{"formula": "Si₂CO₆", "sg": "R-3, no. 148", "xc": "DFT (r2SCAN)", "magnetic moment [μB per atom]": 0.00}
{"formula": "Bi₂ZrO₅", "sg": "P2, no. 3", "xc": "r2SCAN+rVV10", "magnetic moment [μB per atom]": 0.00}
{"formula": "Nb₃Ge₅", "sg": "I-42m, no. 121", "xc": "DFT (r2SCAN)", "magnetic moment [μB per atom]": 0.00}
{"formula": "MoBr₃", "sg": "Fddd, no. 70", "xc": "r2SCAN+U+rVV10", "magnetic moment [μB per atom]": 0.00}
{"formula": "Sn₂VO₃(BO₃)", "sg": "P1, no. 1", "xc": "r2SCAN+rVV10", "magnetic moment [μB per atom]": 0.00}
{"formula": "La₂YCuO₅", "sg": "R3m, no. 160", "xc": "DFT (r2SCAN)", "magnetic moment [μB per atom]": 0.00}
{"formula": "Nb3S4", "sg": "Pnnm", "xc": "r2SCAN+rVV10", "magnetic moment [μB per atom]": 0.00}
{"formula": "Ni₃TiO₅", "sg": "P-3, no. 147", "xc": "r2SCAN+U", "magnetic moment [μB per atom]": 0.00}